Computed values

compound	system	method	remark	log10(kf/s⁻¹) at 300 °C starting from the adsorbed pre-reaction complex	log10(kf/s⁻¹) at 400 °C starting from the adsorbed pre-reaction complex
(101)-oriented alpha-cristobalite SiO2 with a silanol number of 4.9 OH/nm2 (all single silanols)	reaction Si-O-H* + SiCl4 → Si-O-SiCl3* + HCl (next cycle's ligand exchange; following O-H* + SiCl4 → O-SiCl3* + HCl and then O-SiCl3* + H2O → O-SiCl2(OH)* + HCl and then O-SiCl2(OH)* + H2O → O-SiCl(OH)2* + HCl and then O-SiCl(OH)2* + H2O → O-Si(OH)3* + HCl; the grafted Si is bonded to one O of the surface), A_cell = 1.63 nm²	transition-state theory on HSE06-D3(BJ)//r²SCAN+rVV10 with a CCSD(T) cluster correction	r2SCAN+rVV10 missed its lab check on barriers; a higher saddle may lie on the way	3.5	4.7